crystal; symmetry; system; theory; remark; result
Sr4HgSn2; R-3m, No. 166; Bi replacing Sn (BiSn), sublattice concentration 1/8; HSE12s; doubtful; total spin magnetic moment of the cell 1 μ_B
K2YSbTe4; P2/m, No. 10; neutral Y-on-Sb antisite (YSb), 32-atom supercell, referenced to the pure elements; TM; doubtful: it includes the strain energy of another functional's geometry; formation energy -3.73 eV
Sb6Se2Te7; Cm, No. 8; -; rVV10; -; formation energy from the elements -0.15 eV per atom
Mg2BiN(11-20) surface; R-3m, No. 166; 4.9 Å thick layer; r²SCAN; -; surface energy per unit area 1.15 J m-2
Ni9Ge2As; P4/mmm, No. 123; neutral Ge-on-Ni antisite (GeNi) (site 4 of 4), supercell of 48 atoms; BEEF-vdW; -; N(E) within ~0.4 eV of EF 0.681 states/eV per atom
V2Ir3Zn; P4/mmm, No. 123; neutral Zn-on-vanadium antisite (Zn(V)), supercell of 24 atoms; HISS; -; N(E) within ~0.4 eV of EF 0.458 states/eV per atom
NiSe; -; (110)-oriented slab, thickness of about 9 Å, with substitution of the outermost Se by S; r²SCAN; -; vacuum work function 4.94 eV
Nb2Cu(101) surface; I4/mcm, No. 140; 7.6 Å thick layer; CHGNet 0.3.0 (machine-learned potential); -; surface energy per unit area 1.71 J m-2
Ni3In; P63/mmc; -; r²SCAN; -; "N(E) within ~0.4 eV of EF 0.827 states/eV per atom; spin polarization P close to the Fermi level -45.46 %; maximum site-projected spin moment 0.325 μ_B"
BaAu2P4; Fddd, No. 70; Pb replacing P (PbP), sublattice concentration 1/16; LDA; doubtful: it includes the strain energy of another functional's geometry; substitution energy 1.50 eV
ZrTiGe; I4/mmm; (001) surface, 22.3 Å film; HSE06; doubtful: it includes the strain energy of another functional's geometry; surface energy per unit area 1.73 J m-2
Pd12TeSeS2; Imm2; -; PBEsol; doubtful: the cell and its end members may not have kept one structure; mixing energy relative to Pd6SeS and Pd6TeS in the Amm2 structure -1.314 meV/atom